We ran HSE on LiOsAlH6 (#146) and found that its net magnetization is 0.00 Bohr magnetons per atom.
When MnFe3Ni4 (#139) is calculated with GGA-PBEsol, the smallest principal value of the phonon-limited resistivity tensor at 300 K is 11.08 μΩ·cm, the mean spin polarization of the phonon-limited electrical conductivity is 13 %, the magnitude of the mean spin polarization P of the phonon-limited conductivity is 13 % and the phonon-limited current spin polarization P, maximized over direction is 20 %.
When a (012)-oriented CsGeTe2 surface (#14) is calculated with r2SCAN+rVV10, the γ_surf is 0.27 J m-2.
We ran r²SCAN on PdBe5 (#216) and found that its crystallographic density D_x is 4.72 g/cc, its energy relative to competing phases is -54 meV atom⁻¹, its E_coh per atom is 4.17 eV per atom and its total DOS at the Fermi energy is 0.15 per eV per atom. Experimentally, PdBe5 (phase not stated) has a density of 4.67 g/cm³ (X-ray density).
We ran r2SCAN+rVV10 on La3Mg2As2S2 (#166) and found that its crystallographic density D_x is 5.13 g/cc, its energy relative to competing phases is 47 meV atom⁻¹, its E_coh per atom is 4.89 eV per atom and its total DOS at the Fermi energy is 0.45 per eV per atom.
We ran r²SCAN on Ti2O2N (#15) and found that its bulk elastic modulus is 230 GPa.
We ran r²SCAN on eta-Ta2N3 and found that its crystallographic density D_x is 13.49 g/cc, its energy relative to competing phases is 55 meV atom⁻¹, its E_coh per atom is 7.29 eV per atom and its total DOS at the Fermi energy is 0.26 per eV per atom.
When a (10-11)-oriented KSr3Ta4O12 surface (#187) is calculated with r²SCAN, the γ_surf is 0.82 J m-2.
We ran r²SCAN on Zr8Tc (#12) (spin-orbit: if heavy) and found that its α²F-weighted log-average phonon energy from r2SCAN, including any correction for SOC is 13.5 meV, its clean-limit London penetration depth (r2SCAN, with any spin-orbit correction) is 76 nm, its ξ_0 (clean limit) is 74 nm, its r2SCAN pairing gap variation over the Fermi surface, with spin-orbit correction if any is 39 % and its λ⟨ω²⟩ (r2SCAN, with any SOC correction) is 159 meV².
We ran r²SCAN on LiTaO3 (#14) and found that its formation energy per atom is -2.88 eV per atom. Measurements on LiTaO3 (hexagonal, R3c) find a formation enthalpy of -1419.2 kJ/mol, or -2.9418 eV/atom (298 K).
When ordered Ba0.25Sr0.75MnO3 (#187) is calculated with r2SCAN+U, the formation energy per atom is -2.53 eV per atom.
We ran r²SCAN on Cu3AgP8 (Pc) and found that its crystallographic density D_x is 4.50 g/cc, its energy relative to competing phases is 28 meV atom⁻¹ and its E_coh per atom is 3.60 eV per atom.
When NaSr4Al2B8O18Cl3 (#102) is calculated with r²SCAN, the net magnetization is 0.00 Bohr magnetons per atom.
We ran r2SCAN+rVV10 on Bi2MoTe2 (#25) and found that its crystallographic density D_x is 8.69 g/cc, its energy relative to competing phases is 81 meV atom⁻¹, its E_coh per atom is 3.34 eV per atom and its total DOS at the Fermi energy is 0.179 per eV per atom.
When Sc2TeS2 (#71) is calculated with HSE06+D3, the calculated minimum direct energy gap is 2.00 eV, the crystallographic density D_x is 3.93 g/cc and the energy relative to competing phases is 43 meV atom⁻¹.
When LiSbP2O7 (#5) is calculated with r²SCAN, the formation energy per atom is -2.16 eV per atom.